First-principles data

## rock-salt TaC [Fm-3m], (001) surface, 11.1 Å film
r²SCAN+rVV10 results
density of states within about 0.2 eV of the Fermi energy: 0.311 states/eV per atom

## IrCoNiAl3 [Amm2], (010) surface, 6.2 Å film
HSE results
density of states within about 0.2 eV of the Fermi energy: 0.227 states/eV per atom
spin polarisation near the Fermi level: 6.14 %
largest local spin magnetic moment μ_spin: 1.738 μ_B